We ran r²SCAN+D4 on Ca3Sr (Pm-3m) (remark: doubtful) and found that its mean Fermi velocity is 3.502 10⁵ m/s. We ran DFT-PBE on Ag and found that its mean Fermi velocity is 14.36 10⁵ m/s. When Cu3Au-type Cu3Pt is calculated with DFT (LDA) (remark: doubtful), the mean Fermi velocity is 6.217 10⁵ m/s. When Ru3Ag (P4/mmm) is calculated with PW91 (remark: doubtful), the mean Fermi velocity is 3.723 10⁵ m/s. We ran DFT-PBE on InAlNSb (R3m) (remark: doubtful) and found that its mean Fermi velocity is 3.981 10⁵ m/s. When AuCu3-type YIn3 is calculated with DFT (LDA) (remark: doubtful), the mean Fermi velocity is 6.875 10⁵ m/s. We ran r²SCAN+D3(BJ) on Cu3Au-type Au3Li and found that its mean Fermi velocity is 8.647 10⁵ m/s. When LuIn3 (Pm-3m) is calculated with DFT (LDA) (remark: doubtful), the mean Fermi velocity is 7.194 10⁵ m/s. When body-centered cubic Au is calculated with WC, the mean Fermi velocity is 14.05 10⁵ m/s. When ZrCl (R-3m) is calculated with PBE+D3(BJ), the mean Fermi velocity is 2.336 10⁵ m/s. When 3R-NbSe2 is calculated with DFT (LDA), the mean Fermi velocity is 2.644 10⁵ m/s. We ran rev-vdW-DF2 on L12 LaPd3 (Pm-3m) and found that its mean Fermi velocity is 7.573 10⁵ m/s. We ran DFT-PBEsol on TiTaRu2 (Fm-3m) and found that its mean Fermi velocity is 3.392 10⁵ m/s. We ran DFT (LDA) on ThAg2 (P6/mmm) and found that its mean Fermi velocity is 4.174 10⁵ m/s. We ran DFT-PBE on AlCu (R-3m) (remark: doubtful) and found that its mean Fermi velocity is 7.664 10⁵ m/s. We ran DFT-PBE on PdAu2 (I4/mmm) and found that its mean Fermi velocity is 7.891 10⁵ m/s. When NiAg (P-6m2) is calculated with revPBE, the mean Fermi velocity is 2.858 10⁵ m/s and the largest spin moment on one atom is 0.431 μB. When B11 TiAg is calculated with DFT-PBE (remark: doubtful), the mean Fermi velocity is 2.605 10⁵ m/s. We ran DFT-r2SCAN on TiCd (P4/nmm) (remark: doubtful) and found that its mean Fermi velocity is 3.946 10⁵ m/s. We ran DFT-r2SCAN on HfZrN2 (P-6m2) (remark: doubtful) and found that its mean Fermi velocity is 5.902 10⁵ m/s. When TeS3 (Im-3m) is calculated with DFT-PBEsol (remark: doubtful), the mean Fermi velocity is 11.39 10⁵ m/s. We ran DFT-PBE on L10 NiCu and found that its mean Fermi velocity is 2.986 10⁵ m/s. We ran DFT (LDA) on PdCd3 (Pm-3m) and found that its mean Fermi velocity is 11.66 10⁵ m/s. When IrPd (P4/mmm) is calculated with DFT-PBEsol (remark: doubtful), the mean Fermi velocity is 3.878 10⁵ m/s.